## YAG (yttrium aluminium garnet) [Ia-3d, No. 230], Ar_i
r²SCAN results
nearest-neighbour distance d_NN of Ar (neighbour: O), charge 0: 2.32 angstrom